DFT results

When B2 ScIr is calculated with PBEsol, the density is 12.14 g/cm^3, the energy above the lowest-energy combination of other phases is -113 meV/atom and the DOS at the Fermi level is 0.22 per eV per atom. When TiFe6Ge6 [P6/mmm, No. 191] is calculated with r2SCAN, the density is 7.70 g/cm^3, the energy above the lowest-energy combination of other phases is 7 meV/atom, the cohesive energy Ec is 4.45 eV per atom and the DOS at the Fermi level is 0.16 per eV per atom. When Aurivillius-phase SrBi2Ta2O9(011) surface [Cmc21, No. 36] is calculated with r2SCAN, the E_surf is 1.1 J m-2. When Mg_i in LaBiO3 [R3c, No. 161] is calculated with the study of a defect (r2SCAN, against HSE06's band edges), the E_form (mid-gap Fermi level, growth conditions favoring the defect) is 3.04 eV and the interstitial E_f at EF = Eg/2 (elemental chemical potential) is -0.59 eV. When BeCdSi2P4 [I-4] is calculated with an optimally tuned hybrid (PBE-based), the tuned short-range Fock exchange fraction α is 22.8 % and the spatial spread of the Wannier orbital on which the hybrid functional is tuned is 3.08 Å². We ran r2SCAN on H_i in ZrPdIn2 [Cmcm, No. 63] and found that its net cell magnetic moment change ΔM for one added H atom is 0.00 μB. We ran r2SCAN+U on Sr7Cu8VO16 [Imm2, No. 44] and found that its modulus of rigidity is 52 GPa and its Young's modulus E is 135 GPa. When Y3BiTe2 [C2/m, No. 12] is calculated with r2SCAN, the net spin moment is 0.0 Bohr magnetons per atom.